First-principles data

A Ga atom (bonded to 4 O; 4.00 Å from the defect) at an O vacancy holding one H (charge -1; as H on metal; the missing O was bonded to 2 In and 1 Ga; nearest metals Ga at 1.5 Å, In at 1.8 Å, In at 2.3 Å, Zn at 3.1 Å and Zn at 3.2 Å) in amorphous InGaZnO4 (cooled at 3 K/ps) was studied in HSE06 on r²SCAN geometries (remark: such values missed their lab check; a learned potential made the glass; it may ionize in a larger cell; metals trap two of the electrons, and in HSE06 such forms are almost never as stable as charge +1), where its nuclear quadrupole coupling constant C_Q of ⁷¹Ga equals 17.0 MHz.